compound & system & functional & remark & P 2p BE shift vs. pristine crystal [eV] \\
\hline
zinc-blende GaP & ruthenium substitutional on gallium ($\mathrm{Ru_{Ga}}$), charge +1, atom: P with 1 Ru at 2.27 Å and 3 Ga at 2.41 Å, 2.3 Å from the defect & PBEsol ΔSCF on r2SCAN geometries & such values missed their lab check, which had only other elements; one k-point can split like atoms by about 0.3 eV & 0.48 \\